DFT results

Formula	Space group	Case	Method	Remark	Result
tetragonal tribarium silicate (Ba₃SiO₅)	I4/mcm, #140	(112) slab	DFT-r2SCAN	may be polar	surface energy γ 1.47 J m⁻²
ZrAsTe	Immm	-	r2SCAN+rVV10	-	ρ 6.85 g/cm^3; formation energy with respect to competing phases -13 meV atom⁻¹; atomisation energy per atom 4.89 eV atom⁻¹; DOS at E_F 0.11 per eV per atom
orthorhombic Tb₂TeS₂	Pnma, #62	temperature: 300	Boltzmann equation in the hybrid HSE06	-	orientationally averaged κ_ph at T = 300 K from the BTE with HSE06 force constants 1.98 W/m·K; HSE06 lattice thermal conductivity along the least conductive direction at 300 K 1.43 W/m·K; ratio of the largest to the smallest principal lattice thermal conductivity at 300 K calculated with the HSE06 hybrid functional 2.04; average frequency-normalised phonon broadening at 300 K at the HSE06 level 2.2 %; relative coherence contribution to the lattice thermal conductivity at 300 K (BTE, HSE06) 8.21 %
tetragonal CuHg₂AlTe₄	I-4, #82	temperature: 300, mass of: Hg, mass: 65.4	Boltzmann equation in r2SCAN+rVV10, with Hg's mass set to 65.4	-	coherence fraction κ_C/(κ_P + κ_C) at 300 K from r2SCAN BTE calculations with one element's mass modified 4.61 %; relative weight of four-phonon processes in the scattering of heat-conducting phonons at 300 K after changing the mass of one atomic species (r2SCAN Boltzmann transport) 29.3 %; κ-weighted median phonon MFP at 300 K with mass substitution on one element (Boltzmann transport, r2SCAN meta-GGA) 65.5 nm; r2SCAN phonon thermal conductivity in the a direction at 300 K from Boltzmann transport theory with one element's mass artificially altered 2.11 W/m·K; κ_L along b at 300 K (r2SCAN, phonon BTE, modified mass for one element) 2.11 W/m·K; r²SCAN Boltzmann transport lattice thermal conductivity κ_lat along c at 300 K with an artificial mass for one element 2.06 W/m·K
BaAs	P-62m	-	DFT-r2SCAN	-	formation energy per atom -1.30 eV atom⁻¹
rhombohedral Sc₇Cl₁₂	R3, #146	-	DFT-r2SCAN	-	ρ 2.82 g/cm^3; formation energy with respect to competing phases 22 meV atom⁻¹; atomisation energy per atom 4.40 eV atom⁻¹
orthorhombic Ba₃Pd₆Tl₅	Immm, #71	-	Eliashberg theory (on r2SCAN's linear response, with PBEsol's spin-orbit correction)	-	electron–phonon coupling constant times mean square phonon energy (r2SCAN, including any spin–orbit correction) 35 meV²; logarithmic moment ω_log of the Eliashberg spectral function at the r2SCAN level, after any spin-orbit correction 6.5 meV
rhombohedral CdIn₄As₄Se	R3m, #160	-	DFT-r2SCAN	-	volume per atom 28.6 Å³ per atom
monoclinic La₂Pt₃Si	P2₁/m, #11	-	DFT-r2SCAN	-	logarithmic average phonon frequency ω_log in r2SCAN 8.1 meV; r2SCAN London penetration depth λ_L in the clean limit 81 nm; r2SCAN superconducting coherence length in the clean limit 152 nm; spread of SC gap Δ(k) over the FS, r2SCAN 47 %; r2SCAN-calculated λ × mean-squared phonon energy 107 meV²
orthorhombic CaCuSi₂	Cmcm, #63	-	DFT-r2SCAN	-	formation energy per atom -0.43 eV atom⁻¹
Cu3Mg2SbO6	R-3c	-	DFT-HSE06	-	computed band gap 2.53 eV
D022 niobium trialuminide	-	-	DFT-r2SCAN	-	proportion of the positive part of the thermal expansion coefficient α at 300 K cancelled by phonons with Grüneisen parameter γ < 0, from the r2SCAN functional 0.00 %; fully quasi-harmonic mean linear thermal expansivity at T = 300 K computed with r2SCAN 8.8 10⁻⁶/K; thermal stress σ_th per kelvin on Si (α from r2SCAN) 1.92 MPa/K
CaCu2Sn2	C2/m	start: PBEsol	G₀W₀@PBEsol	-	τ_e at 2 eV (G₀W₀, PBEsol starting point) 13.1 fs; electron λ_inel (2 eV, G₀W₀ on PBEsol) 6.8 nm; τ_h at 2 eV (G₀W₀, PBEsol starting point) 8.6 fs; hole inelastic mean free path at 2 eV (G0W0 on top of PBEsol) 3.3 nm; electron λ_inel (5 eV, G₀W₀ on PBEsol) 1.1 nm
monoclinic InAlTe₃	Cc, #9	-	DFT-r2SCAN	-	shear modulus of elasticity 15 GPa; Young's modulus 36 GPa
Ba3Ca2Si2N6	C2/c	-	DFT-HSE06	-	computed E_g^dir 2.77 eV; computed band-gap energy (incl. SOC) 2.63 eV
rhombohedral ordered Hg₀.₅Cd₀.₅Te	R3m, #160	-	HSEsol	without LO-TO splitting	highest phonon wavenumber at q = 0 (without LO–TO splitting) 147 cm⁻¹